Simulation summary

Q: What does DD-RSH-CAM+SOC give for LuBrI2 (P21/m) (on the lattice of LaBrI2)?
A: The theoretical min. direct gap is 3.384 eV.

Task: estimate the r2SCAN+rVV10 result for Hf2Nb2CN3 (P4mm).
Answer: formation energy per atom -1.48 eV per atom